Simulation summary

DFT-r2SCAN predicts that the Ta-Mn-Mo compound Ta₈MnMo (P1̄) (under an applied pressure of 7.5 GPa) has a D(E) averaged from about 0.2 eV below to about 0.2 eV above EF of 0.851 states/eV per atom.
DFT (LDA) gives the Ti-Cr compound TiCr₅ (C2/m) (fixed TiV₅ cell) a D(E) averaged from about 0.2 eV below to about 0.2 eV above EF of 0.848 states/eV per atom.